Simulation summary

B2 ScIr in Pm-3m, (111) surface / PBEsol / work function Φ: 3.86 eV
Cu2AgGeTe4 in No. 121, (102) slab / r2SCAN+rVV10 / work function Φ: 5.12 eV